Computed values

Within rev-vdW-DF2//r²SCAN+rVV10, the reaction Al* + 3 F* + CH3CN(g) → Al vacancy + AlF3(CH3CN)(g) at a top Al atom (originally bonded to 5 F) on α-AlF3(01-12) at its fivefold site (1.92 nm² cell) (remark: not checked against measurements) is found to have an energy of the overall reaction per atom removed of 3.41 eV.
Within r2SCAN meta-GGA, a Zn atom (bonded to 4 O; 3.41 Å from the defect) at interstitial H (charge -1; as H on metal; nearest metals Zn at 1.7 Å, Zn at 1.7 Å, Zn at 2.7 Å, In at 2.9 Å and Zn at 3.0 Å) in non-crystalline In–Ga–Zn oxide with [In]:[Ga]:[Zn] = 1:1:2 (remark: such values missed their lab check; a learned potential made the glass; usually not the lowest form at this charge) is found to have a nuclear quadrupole coupling constant C_Q of ⁶⁷Zn of 26.5 MHz and an EFG tensor asymmetry of 0.24.